Calculated properties

Compound & Symmetry & Case & Theory & Remark & Result \\
\hline
gallium arsenide (GaAs) & F$\bar{4}$3m & beryllium on the gallium sublattice at the Ga-core Lomer dislocation, Burgers vector 1/2⟨110⟩, line along ⟨110⟩, glide plane (001), core structure: 5/7 ring, one defect per 16.0 Å of line & r2SCAN & not checked against measurements; includes the potential of a charged line, which depends on the cell; the crystal between the cell's cores is strongly sheared & Fermi level above the bulk VBM at which the defect at the core changes between charge states +1 and -1 0.30 eV \\
gallium phosphide (GaP) & F$\bar{4}$3m & Ga-site Ni at a perfect (undissociated) screw dislocation, Burgers vector 1/2⟨110⟩, line along ⟨110⟩, core structure: glide set, reconstructed with a double period, one defect per 15.4 Å of line & r2SCAN & not checked against measurements & Fermi level above the bulk VBM at which the defect at the core changes between charge states +1 and 0 0.39 eV; Fermi level above the bulk VBM at which the defect at the core changes between charge states 0 and -1 0.44 eV; Fermi level above the bulk VBM at which the defect at the core changes between charge states -1 and -2 1.18 eV; ε(0/-1) − E$_{VBM}$ in the bulk 0.47 eV; ε(-1/-2) − E$_{VBM}$ in the bulk 1.31 eV \\
zinc selenide (ZnSe) & F$\bar{4}$3m & V_Zn defect at the 30° Shockley partial with Zn core, Burgers vector 1/6⟨112⟩, line along ⟨110⟩, glide plane (111), core structure: glide set, unreconstructed, one defect per 16.0 Å of line & r2SCAN & not checked against measurements & ε(0/-1) − E$_{VBM}$ in the bulk 0.16 eV; ε(-1/-2) − E$_{VBM}$ in the bulk 0.46 eV \\
SiC & P6$_3$mc & substitutional Cl on the C site at the Si core of the basal 30° Shockley partial dislocation, 4H polytype, Burgers vector 1/3⟨1-100⟩, line along ⟨11-20⟩, glide plane (0001), core structure: glide set, with its core atoms paired along the line, one defect per 12.3 Å of line & r2SCAN & not checked against measurements & ε(0/-1) − E$_{VBM}$ in the bulk 2.45 eV \\
Si & Fd$\bar{3}$m & Tl dopant at an Si lattice site, 1/2⟨110⟩{001} Lomer edge dislocation,, Burgers vector 1/2⟨110⟩, line along ⟨110⟩, glide plane (001), core structure: 5/7 ring, one defect per 15.4 Å of line & r2SCAN & not checked against measurements; the crystal between the cell's cores is strongly sheared & ε(0/-1) − E$_{VBM}$ in the bulk 0.11 eV \\
BAs & F$\bar{4}$3m & Cd_B at the As core of the 30° Shockley partial dislocation, Burgers vector 1/6⟨112⟩, line along ⟨110⟩, glide plane (111), core structure: glide set, with its core atoms paired along the line, one defect per 13.5 Å of line & r2SCAN & not checked against measurements; includes the potential of a charged line, which depends on the cell & Fermi level above the bulk VBM at which the defect at the core changes between charge states 0 and -1 0.19 eV \\
zinc telluride (ZnTe) & F$\bar{4}$3m & Na_Zn at the Te core of the 30° Shockley partial dislocation, Burgers vector 1/6⟨112⟩, line along ⟨110⟩, glide plane (111), lowest core structure found, one defect per 17.3 Å of line & HSE06 on r²SCAN geometries & not checked against measurements; includes the potential of a charged line, which depends on the cell & Fermi level above the bulk VBM at which the defect at the core changes between charge states +1 and -1 1.18 eV \\